When a neutral H interstitial defect in rhombohedral In6AlAs6Sb in No. 160 (supercell size: 42 atoms) is calculated with r²SCAN+rVV10, the theoretical E_gap (HOMO-LUMO) is 0.000 eV.

When neutral antisite Sn on the Cu sublattice (next to 8 Pd and 4 Sn) in monoclinic Pd4Cu3Sn2 in No. 12 (36-atom supercell, elemental reference states) is calculated with r2SCAN, the energy of formation is 0.82 eV.

When WRh2 in I41/amd is calculated with HSE06, the DOS near E_F (about ±0.4 eV) is 0.507 states/eV per atom.

We ran HSE06 on a Sn dopant on an As site in monoclinic B4P2AsSb in No. 8 (on 1 of 4 sublattice sites) and found that its theoretical width of the largest electronic gap close to E_F is 1.058 eV and its theoretical E_gap (HOMO-LUMO) is 0.000 eV.

We ran vdW-DF-cx on a nanosheet of monoclinic CaTlI3 in No. 11 (2 monolayers) and found that its CBM depth below vacuum is 2.56 eV.

We ran r2SCAN on a Zn dopant on an Ag site in cubic Ag3NbS4 in No. 215 (on 1 of 12 sublattice sites) and found that its net μ_spin per cell is 1 μ_B and its maximum site-projected spin moment is 0.286 μ_B.

When tetragonal SnCdHg2Se4 in No. 121 is calculated with PET-MAD-S 1.6 (machine-learned potential), the mixing energy relative to SnHg3Se4 and SnCd3Se4 in the I-42m structure is 1.357 meV per atom.

We ran r2SCAN on BaSr3Ir8Cu2Sb6 in Fmm2 and found that its DOS near E_F (about ±0.4 eV) is 0.500 states/eV per atom and its mixing energy relative to Sr2Ir4CuSb3 and Ba2Ir4CuSb3 in the P-4m2 structure is 1.320 meV per atom.